Crystal	System	Functional	Remark	E_vac − E_F [eV]
ZnAl2Te4	sheet	DFT-PBEsol	doubtful	3.6
Hf3TiSe4Te4	two-dimensional structure	DFT-PBE	doubtful	4.9
WMoTe4	two-dimensional structure	DFT-PBE	-	4.5
Nb3Se2S4	sheet	DFT-r2SCAN	-	6.0
GeBi2Se2Te2	sheet, +1% uniaxial strain in its plane, at right angles to a shortest lattice vector	PW91	doubtful	4.6
HfSeTe	two-dimensional structure	DFT-PBE	-	4.7
ReSeTe	two-dimensional structure, using the WSeTe cell parameters	DFT-PBE	doubtful	3.7
HgGaSSe	two-dimensional structure	DFT-r2SCAN	doubtful	6.1
TaS2	two-dimensional structure, -1.5% in-plane biaxial strain	DFT-PBE	-	5.9
TiSe2	two-dimensional structure, -3% in-plane biaxial strain	vdW-DF-cx	-	5.4
MoSnS2Se2	sheet	DFT-r2SCAN	-	5.5
Zr2Sn2SSe7	two-dimensional structure	r2SCAN+rVV10	-	6.0
ZnFePBr	two-dimensional structure	DFT (LDA)	not the ground state; doubtful	5.5